Simulation summary

Task: estimate the PBEsol result for tetragonal Ti6IrCu (I4/mmm).
Answer: ΔEf -0.3 eV per atom